Simulation summary

trigonal MoReS₂Te₂ (space group P3m1)
functional: optB88-vdW
density of states within about 0.2 eV of the Fermi level: 0.443 states/eV per atom

monoclinic Nb₄AsP₃ (space group C2)
functional: vdW-DF-cx
computed band gap: 0.00 eV